Simulation summary

WRh3 (space group #194), Mo_{W}, 1 out of 6; r²SCAN; ΔE_sub 0.07 eV
rock-salt NbC (space group Fm-3m), Br substituting for C, 1 in 16; PBEsol; ΔE_sub 3.25 eV
Ba2Cd2Sb3 (space group #12), Zn_{Cd} (site 1 of 2), 1 out of 8; PBEsol (remark: doubtful: it relaxed to a cell whose proportions differ from the given one's by over 8%); ΔE_sub 0.23 eV
LiBaBi (space group P63/mmc), Sb substituting for Bi, 1 in 8; WC; ΔE_sub -0.30 eV
In2GaP3 (space group #25), Sb_{P} (site 4 of 4), 1 out of 12; LDA (remark: doubtful: it includes the strain energy of another functional's geometry); ΔE_sub 0.79 eV
InGa4As2Sb3 (space group #8), P_{Sb} (next to 4 Ga), 1 out of 9; r²SCAN; ΔE_sub -0.30 eV
Mo3S4 (space group #148), B_{S} (4-fold site), 1 out of 16; r²SCAN+SOC; ΔE_sub 3.31 eV
Ba2MgRuO6 (space group #225), Zn_{Mg}, 1 out of 4; r²SCAN (remark: not the ground state); ΔE_sub 3.02 eV
Ti5Se4 (space group #87), Y_{Ti} (12-fold site), 1 out of 15; PET-OMat-S (machine-learned potential); ΔE_sub 1.21 eV
CsCl-type RhIn, Ru_{In}, 1 out of 16; r²SCAN (remark: doubtful); ΔE_sub 2.01 eV
AuIn3SnSb (space group #25), Ge_{Sn}, 1 out of 4; r²SCAN+D3(BJ)-ATM+SOC; ΔE_sub 0.19 eV
B2 PdIn, vanadium-on-In substitution, 1 out of 16; PET-OMat-S (machine-learned potential); ΔE_sub 1.05 eV
Mg2ScPd2 (space group #164), Ag_{Mg}, 1 out of 12; optB88-vdW (remark: doubtful: it includes the strain energy of another functional's geometry); ΔE_sub 0.50 eV
CsVN2 (space group #227), Zr_{V}, 1 out of 8; HSE06 (remark: doubtful: it includes the strain energy of another functional's geometry); ΔE_sub 0.82 eV
LiZnPO4 (space group I-4), As substituting for P, 1 in 5; r²SCAN (remark: doubtful: two programs disagree under PBEsol); ΔE_sub 4.25 eV
CaMg2Zn9 (space group C2/m), Hg substituting for Zn (site 2 of 3), 1 in 27; PBEsol; ΔE_sub 0.17 eV
Hf2Ge (space group #140), Lu_{Hf}, 1 out of 16; SOGGA11 (remark: doubtful: it includes the strain energy of another functional's geometry); ΔE_sub 0.44 eV
SrRuCoAs2 (space group #119), K_{Sr}, 1 out of 5; AM05 (remark: doubtful: it includes the strain energy of another functional's geometry); ΔE_sub 1.27 eV
Mo3VS3Se5 (space group #156), Al_{Mo} (site 1 of 3), 1 out of 9; r²SCAN+rVV10; ΔE_sub 2.81 eV
MgTaRuCo (space group F-43m), Rh substituting for Co, 1 in 8; PBEsol; ΔE_sub -0.96 eV
Zr4NiZn3 (space group #123), Cu_{Zn} (site 2 of 2), 1 out of 12; PBEsol; ΔE_sub 0.32 eV
In2S2Se (space group #15), Pb_{In}, 1 out of 12; SOGGA (remark: doubtful: it includes the strain energy of another functional's geometry); ΔE_sub 1.19 eV
3R β-CuCNS (space group #160), Fe_{Cu}, 1 out of 8; r²SCAN+rVV10; ΔE_sub 0.64 eV
A15 Nb3Sn (space group #223), Mo_{Sn}, 1 out of 8; r²SCAN+SOC; ΔE_sub 0.40 eV